RuIn3(001) surface (P4_2/mnm, No. 136), 10.9 Å film / DFT-PBEsol / surface energy γ 1.50 J m⁻²
Ir3RhAs4I4, 2D sheet / MACE-MPA-0 (machine-learned potential) (remark: doubtful: the cell and its end members may not have kept one structure) / ΔE_mix vs. isostructural 2D RhAsI and 2D IrAsI -2.871 meV per atom
ordered Sn0.25Si0.75C (P-43m, No. 215), Al atom occupying a Sn lattice site (Al_Sn), 1 in 4 / DFT-r2SCAN (remark: doubtful: it includes the strain energy of another functional's geometry) / substitutional energy -1.19 eV
Hf2Zr2CN3 (R3m, No. 160) / DFT-PBE / average DOS within approximately ±0.4 eV of the Fermi level 0.288 states/eV per atom